Simulation summary

formula, symmetry, case, theory, remark, result, measured
ordered Ga1.5Al0.5O3, "R3, no. 146", "Ge incorporated on the Ga sublattice (GeGa) (site 3 of 3), 1 in 12", DFT-PBEsol, -, a-axis length 4.969 Å; lattice parameter c 13.39 Å; average distance from the impurity site to the 6 nearest atoms 2.012 Å; volume change per atom 1.265 %, -
Li3LaCSe, "Cm, no. 8", "P incorporated on the Se sublattice (PSe), 1 in 4", PBE+D3(BJ), -, substitution energy E_sub 1.83 eV, -
tetragonal SrHfO3, I4/mcm, -, DFT (LDA), doubtful: it includes the strain energy of another functional's geometry, ΔEf -3.78 eV per atom, "SrHfO3 (Pnma): formation enthalpy = -426.26 kcal/mol, or -3.6969 eV/atom (298 K)"
TiCo2Al, "P4/mmm, no. 123", "neutral Co on the Ti site (CoTi), 32-atom cell", DFT-PBEsol, -, density of states within about 0.4 eV of the Fermi energy 0.761 states/eV per atom; spin polarization around the Fermi energy -11.09 %; M_tot per cell 2.373 Bohr magnetons; maximum spin magnetic moment on a single atom 1.220 Bohr magnetons, -
HfO2, P42/nmc, "(100) surface, 5.3 Å film", DFT-PBE, -, ionization potential (IP) 4.66 eV, -
Ti2NbAl9, "P-1, no. 2", -, revTPSS, -, density of states within about 0.4 eV of the Fermi energy 0.358 states/eV per atom, -
ordered WS0.5Se1.5, "Pmn21, no. 31", "neutral S on the W site (SW) (next to 6 Se), 24-atom cell, from the pure elements", r²SCAN+rVV10, doubtful: it includes the strain energy of another functional's geometry, defect formation energy 4.97 eV, -
SrNi2Ge2, "I4/mmm, no. 139", "(101) surface, 11.5 Å film", DFT-PBEsol, -, vacuum work function 4.42 eV, -
Ga4PN3, "P3m1, no. 156", -, DFT-PBE, -, ΔEf -0.25 eV per atom, -
TiWAl6, P4/mmm, -, DFT-PBE, -, density of states within about 0.4 eV of the Fermi energy 0.355 states/eV per atom, -
beta-Ag2Se, -, "(100) surface, 6.7 Å film", CHGNet 0.3.0+D3(BJ) (machine-learned potential), -, surface energy σ 0.51 J m-2, -
TiO2, "P3121, no. 152", -, DFT-PBE, -, crystal density 2.201 g/cc; mean nearest-neighbour distance 1.819 Å; a-axis length 5.749 Å; lattice parameter c 6.316 Å; mean interatomic distance between titanium and its 4 nearest neighbouring atoms 1.819 Å, TiO2 (phase not stated): density = 4.26 g/cm³
AgCuAl2, P-6m2, "(11-20) surface, 5.7 Å film", r²SCAN+SOC, doubtful, density of states within about 0.2 eV of the Fermi energy 0.339 states/eV per atom, -
Ti3WCN, "Imm2, no. 44", -, PET-OMat-S (machine-learned potential), -, ΔEf -0.83 eV per atom, -
Bi2Sb2SeTe5, Cm, "sheet, 2 layers", DFT (LDA), -, calculated lowest direct band-gap energy E_dir 0.440 eV, -
AlAs, -, -, PBE+D3(BJ), -, calculated lowest direct band-gap energy E_dir 1.994 eV, smallest direct gap = 3.13 eV (Γ point)
TaNbN, "P4/nmm, no. 129", "(100) surface, 7.9 Å film", DFT-r2SCAN, -, density of states within about 0.2 eV of the Fermi energy 0.669 states/eV per atom, -
ordered Ge0.5Si0.5O2, "Cmmm, no. 65", "neutral Si on the Ge site (SiGe), 24-atom cell, from the pure elements", revPBE, doubtful: it includes the strain energy of another functional's geometry, defect formation energy -3.32 eV, -
2H-WTe2, "P63/mmc, no. 194", "2D form, 3 layers", DFT-r2SCAN, -, ionization potential (IP) 4.72 eV, -
MgSiN2, "R3m, no. 160", "(11-20) surface, 7.7 Å film", DFT-PBE, -, surface energy σ 0.96 J m-2, -
NbSi3C4, "P3m1, no. 156", "neutral interstitial Li atom (Li_i), 32-atom cell, from the pure elements", PET-MAD-S 1.6 (machine-learned potential), -, defect formation energy 0.78 eV, -
CdHg2Se3, "P3m1, no. 156", "neutral Hg on the Se site (HgSe) (next to 4 Hg), 24-atom cell, from the pure elements", PBE+D4, doubtful: it includes the strain energy of another functional's geometry, defect formation energy 1.64 eV, -
HfSnZr2O8, -, 2D form, DFT-r2SCAN, doubtful: it includes the strain energy of another functional's geometry, mixing energy relative to isostructural HfZrO4 and SnZrO4 sheets 14.09 meV atom⁻¹, -
AgSnTeSe, "R3m, no. 160", "(11-20) surface, 8.4 Å film", WC, -, CBM depth below vacuum 4.85 eV, -
RuPd2NiGe2, "P-4m2, no. 115", -, MACE-MPA-0 (machine-learned potential), -, Hill shear modulus 32.62 GPa; Young's modulus (Voigt–Reuss–Hill average) 91.17 GPa; second-order elastic constant C11 164.2 GPa; second-order elastic constant C12 144.9 GPa; second-order elastic constant C13 122.4 GPa; second-order elastic constant C33 236.9 GPa, -
YSc2In2N5, "Immm, no. 71", -, SevenNet-0 (machine-learned potential), -, ΔEf -1.04 eV per atom, -
TaNb2N3, "P-62m, no. 189", -, DFT-PBEsol, -, density of states within about 0.4 eV of the Fermi energy 0.100 states/eV per atom, -
wurtzite BN, -, "(11-20) surface, 7.7 Å film", DFT-PBE, -, surface energy σ 2.16 J m-2, -
Sr2PbO4-type Cd2SnO4, -, "(010) surface, 5.0 Å film", SevenNet-0 (machine-learned potential), -, surface energy σ 0.73 J m-2, -
BiSbSeTe2, "R3m, no. 160", -, PBE+D3(BJ), doubtful: the gap is so narrow that the bands may be crossed or inverted, calculated lowest direct band-gap energy E_dir 0.141 eV, -
NiZnAl2, "P21/m, no. 11", -, DFT-PBE, -, mean atomic volume 14.3 A^3/atom, -
TiW, Cmmm, -, r²SCAN+rVV10, -, density of states within about 0.2 eV of the Fermi energy 1.272 states/eV per atom; ⟨vF⟩ 4.264 10⁵ m/s, -